CdSb$_{2}$ (cadmium antimonide) [P$\bar{3}$m1] by MN12-SX => DOS within ~0.4 eV of E$_{F}$ 0.382 states/eV per atom
AgCuAl4 [P3m1] by DFT (PBEsol) => DOS within ~0.4 eV of E$_{F}$ 0.323 states/eV per atom
CuZn$_{2}$GaSe$_{4}$ (copper zinc gallium selenide) [R3m], neutral $\mathrm{V_{Cu}}$ center, 32-atom cell by hybrid DFT (HSE06) => DOS within ~0.4 eV of E$_{F}$ 0.134 states/eV per atom
IrCo4Al5 [Cmmm], neutral Al vacancy (next to 6 Al and 8 Co), 40-atom cell by DFT (PBEsol) => DOS within ~0.4 eV of E$_{F}$ 0.381 states/eV per atom
Zr$_{2}$InC (zirconium indium carbide) [R$\bar{3}$m], $\mathrm{Sn_{In}}$ center, 1 in 7 by MS1 => DOS within ~0.4 eV of E$_{F}$ 0.294 states/eV per atom
Cu$_{5}$Si (copper silicide) [Cm], $\mathrm{Ge_{Si}}$ center, 1 in 6 by DFT (r2SCAN) => DOS within ~0.4 eV of E$_{F}$ 0.281 states/eV per atom
Ru$_{2}$PtNiAl$_{4}$ intermetallic [R$\bar{3}$m], neutral $\mathrm{Ni_{Al}}$ center (next to 6 Al, 1 Ni, 3 Pt and 4 Ru), 32-atom cell by hybrid DFT (HSE06) (remark: doubtful: the average over energy may be far from the value at the Fermi level itself, and can even change the other way) => DOS within ~0.4 eV of E$_{F}$ 0.225 states/eV per atom
Ca$_{2}$Pt$_{3}$CuGa$_{4}$ intermetallic [P$\bar{4}$m2], $\mathrm{Ag_{Cu}}$ center, 1 in 4 by hybrid DFT (HSE06) => DOS within ~0.4 eV of E$_{F}$ 0.375 states/eV per atom